DFT results

compound  symmetry  method  result
monoclinic intermetallic Y$_2$Co$_2$In  C2/c, no. 15  r²SCAN  density of electronic states at ε$_F$ 0.83 per eV per atom
orthorhombic intermetallic ScHf$_3$  Imm2, no. 44  r²SCAN  average imaginary part of the interband relative permittivity (800–2500 nm) 33
TiRhCu  I4mm  r²SCAN  heat of formation -0.52 eV per atom
orthorhombic potassium gold thorium selenide (KAuThSe$_3$)  Cmcm, no. 63  r2SCAN+rVV10  V/N 27.7 Å^3/atom
RbKTeO4  Ama2  r²SCAN  average Bader charge of Rb 0.88 e; average Bader charge of K 0.89 e; average Bader charge of Te 3.11 e; average Bader charge of O -1.22 e
orthorhombic Au$_4$InGeSb$_2$  Fmmm, no. 69  r²SCAN  closest Au–Ge contact distance 2.72 Å; closest Au–In contact distance 2.81 Å; closest Au–Sb contact distance 2.81 Å
triclinic C₇H₉CoNO₇  P1̄  r2SCAN+U+rVV10  size of the Co NMR quadrupolar coupling C$_Q$ 105 MHz; highest nuclear quadrupole resonance frequency of cobalt 20.2 MHz
hexagonal palladium niobium sulfide (PdNb$_3$S$_6$)  P6$_3$22, no. 182  HSE06  calculated energy band gap 0.00 eV
trigonal aluminum vanadium tungsten oxide (AlVWO$_6$)  P-31c, no. 163  r2SCAN+U  average volume of aluminum atoms by Bader partitioning 3.1 Å^3; average volume of vanadium atoms by Bader partitioning 8.2 Å^3; average volume of tungsten atoms by Bader partitioning 8.4 Å^3; average volume of oxygen atoms by Bader partitioning 11.9 Å^3
orthorhombic intermetallic La$_{12}$InGa$_5$  Immm, no. 71  r²SCAN  V$_{zz}$(In) 4.54 ×10²¹ V/m²; indium electric field gradient (EFG) asymmetry parameter 0.24; size of the In NMR quadrupolar coupling C$_Q$ 84.8 MHz; highest nuclear quadrupole resonance frequency of indium 14.1 MHz
orthorhombic tantalum vanadium molybdenum boride (TaVMo$_2$B$_4$)  Amm2, no. 38  r²SCAN  compression modulus 308 GPa
orthorhombic sodium lithium plutonium selenide (NaLiPu$_2$Se$_4$)  Cmcm, no. 63  r2SCAN+rVV10  calculated min. direct gap 0.87 eV; calculated E$_g$ (with SOC) 0.73 eV
BSe  R-3m  HSE06  calculated min. direct gap 3.94 eV; calculated E$_g$ (with SOC) 2.63 eV
monoclinic C$_6$H$_4$CuN$_6$O$_4$  C2/m, no. 12  r2SCAN+rVV10  electron effective mass along b 40 mₑ
Rb2LiTlTe2  Ibam  r2SCAN+rVV10 shifted to the HSE06 gap  static refractive index n(0) 2.45; high-frequency relative permittivity 5.98; refractive index at a wavelength of 589 nm 2.88; long-wavelength birefringence 0.186; optical birefringence at 589 nm 0.339; photon energy hν at the 1 per micron onset of direct absorption 2.19 eV
monoclinic sodium chromium vanadium selenide (Na$_3$CrV$_2$Se$_6$)  C2/m, no. 12  r²SCAN  onset of opposite-spin states below the top of the valence band 0.30 eV; energy of the other spin channel's band edge above the conduction band minimum 1.11 eV